First-principles data

| Formula | Symmetry | Case | Theory | Remark | Principal ²⁹Si hyperfine value (smallest in size) [MHz] | Principal ²⁹Si hyperfine value (middle in size) [MHz] | Principal ²⁹Si hyperfine value (largest in size) [MHz] |
|---|---|---|---|---|---|---|---|
| 4H-SiC | P63mc | Si on C's site next to Ti on Si's site, 4H polytype, charge -1, spin 1/2, on the quasi-cubic site of C and the quasi-cubic site of Si, about Cs symmetry, nucleus: Si with 4 C at 1.84 to 1.89 Å, 3.16 Å from the atom with the most spin, mean of 2 alike | HSE | the isotropic part lacks core polarization | -10.1 | -10.3 | -12.4 |
| diamond cubic elemental silicon | - | antimony on a lattice site neighboring gold on a lattice site, charge -1, spin 1/2, about Cs symmetry, nucleus: Si with 3 Si at 2.32 to 2.33 Å and 1 Au at 2.35 Å, 2.35 Å from the atom with the most spin | HSE | rough, as it's sensitive to the k-mesh; the isotropic part lacks core polarization | 19.9 | 20.6 | 21.7 |